First-principles data

r2SCAN with HSE06 band edges gives tetragonal ZnCdMg6O8 (space group No. 123) a p-type Fermi-level pinning energy relative to the valence band maximum of -0.76 eV and an n-type doping limit below the CBM of 1.15 eV.
r2SCAN with HSE06 band edges gives a Mg-on-In substitution in orthorhombic InLa3O6 (space group No. 36) a charge-state transition level (+/0) referenced to the VBM of 0.47 eV, a charge-state transition level (+/0) under the CBM of 3.81 eV, a charge-state transition level (0/-) referenced to the VBM of 0.92 eV and a charge-state transition level (0/-) under the CBM of 3.36 eV.
r2SCAN+rVV10 gives hexagonal CdOHCl (space group No. 186) a monolayer strain on release from the crystal of -0.8 %, a basal spacing of the crystal of 5.04 Å and a d_min (interlayer, atom to atom) of 2.65 Å.
r2SCAN with HSE06 band edges gives a H-on-O substitution in orthorhombic HfO2 (space group No. 29) (crystallographic site 4a located at 0.23, 0.96, 0.75) (remark: further charges may be stable) a zero-phonon transition energy for hole capture by the q = -1 defect of 4.79 eV, a dFC (hole capture, initial charge state -1) of 1.45 eV, a PL peak position for radiative hole capture by the -1 charge state of 3.34 eV and a spectral width of the emission at room temperature (h⁺ capture, initial q = -1) of 0.72 eV.
r2SCAN meta-GGA predicts that tetragonal SnFe7N2 (101) (space group No. 123) (FeSn-terminated, with Fe2N beneath) has a work function Φ of 4.2 eV.
r2SCAN+rVV10 with HSE06 band edges predicts that a C-on-Sb substitution in monoclinic KSb (space group No. 14) (Wyckoff 4e, x = 0.32, y = 0.6, z = 0.29) has a spectral width of the emission at room temperature (h⁺ capture, initial q = -1) of 0.30 eV.
r2SCAN with HSE06 band edges predicts that an Al-on-Zn substitution in monoclinic SnZnLi2Se4 (space group No. 7) has an unpaired electron count at charge +1 of 0.00, an unpaired electron count at charge 0 of 1 and an unpaired electron count at charge -1 of 0.00.
r2SCAN with HSE06 band edges predicts that a Mg-on-Al substitution in Ruddlesden-Popper Al2La2SrO7 (remark: further charges may be stable) has an unpaired electron count at charge 0 of 1 and an unpaired electron count at charge -1 of 0.00.
r2SCAN meta-GGA predicts that double perovskite MgBa2TeO6 (100) (terminated by half a layer of Ba, with O beneath) has an E − E_VBM of occupied surface states of 0.33 eV and a half the trace of the surface stress tensor (tensile positive) of 2.5 N/m.
r2SCAN+rVV10 with HSE06 band edges predicts that a Cl-on-F substitution in monoclinic C16H8F4N2S2 (space group No. 14) (4e site (0.17, 0.05, 0.11), in equilibrium with the decomposition products of the host) has a defect formation energy at mid-gap of 0.26 eV.
r2SCAN meta-GGA predicts that rhombohedral SnCdO3 (01-12) (O-terminated, with O and Cd beneath) has an E − E_VBM of occupied surface states of 0.39 eV and a half the trace of the surface stress tensor (tensile positive) of 0.8 N/m.
r2SCAN+rVV10 with HSE06 band edges gives interstitial I in rhombohedral SbI3 (space group No. 148) (chemical potentials set by the host's decomposition products) (remark: further charges may be stable) an energy of formation for net charge +4 with the electron chemical potential at the VBM of 0.98 eV, an energy of formation for net charge +3 with the electron chemical potential at the VBM of 0.86 eV, an energy of formation for net charge +2 with the electron chemical potential at the VBM of 0.97 eV, an energy of formation for net charge +1 with the electron chemical potential at the VBM of 0.87 eV and an energy of formation for net charge -1 with the electron chemical potential at the VBM of 3.06 eV.
HSE06 hybrid DFT gives the complex formed by a Ge-on-Si substitution and a Ge-on-Si substitution in 4H-SiC (space group No. 186) an E_bind for p-type limit, EF = Ev (> 0 is attractive) of -0.03 eV, an E_bind for EF = Ev + Eg/2 (> 0 is attractive) of -0.03 eV, an E_bind for n-type limit, EF = Ec (> 0 is attractive) of -0.03 eV and an E_bind for neutral defects (> 0 is attractive) of -0.03 eV.
r2SCAN with HSE06 band edges gives a K antisite on the Er site in orthorhombic K3ErSi3O10H2 (space group No. 62) (remark: further charges may be stable) a number of unpaired electrons outside 4f shells in charge state -1 of 1 and a number of unpaired electrons outside 4f shells in charge state -2 of 0.00.
r2SCAN with HSE06 band edges gives a N antisite on the Mo site in hexagonal MoMgN2 (space group No. 194) a zero-phonon transition energy for hole capture by the q = -2 defect of 0.95 eV, a dFC (hole capture, initial charge state -2) of 0.15 eV, a mean phonon energy of the q → q + 1 hole-capture transition with q = -2 of 77 meV, a lower bound to the Huang-Rhys S factor for hole capture at a centre in charge state -2 of 1.9, a classical barrier for nonradiative hole capture in charge state -2 of 1.08 eV and a PL peak position for radiative hole capture by the -2 charge state of 0.80 eV.
r2SCAN meta-GGA gives a neutral missing Zn atom in monoclinic RbZn4B3O9 (space group No. 13) (4g site at (0.49, 0.15, 0.12), under Zn-rich conditions) an unrelaxed defect formation energy of 6.74 eV and a ΔM_tot of 2 μB.